Within r2SCAN shifted to the HSE06 gap, orthorhombic Hg₂Zn₂O₂(SeO₄)₂·H₂O (Pbcm, No. 57) is found to have a refractive index in the long-wavelength limit of 1.87, a high-frequency dielectric constant of 3.51, a refractive index at 589 nm of 1.91, a zero-frequency electronic birefringence Δn(0) of 0.070, a Δn at 589 nm of 0.076 and a constringence of 34.
Within HSE06, monoclinic C₂₁H₁₂OS₂ (P2/c, No. 13) is found to have a calculated smallest direct gap of 1.52 eV and a calculated E_g (with SOC) of 1.45 eV.